DFT results

NaTa(BO3)2 [R-3] was studied in r2SCAN, where its distance to the next valence band equals 0.21 eV.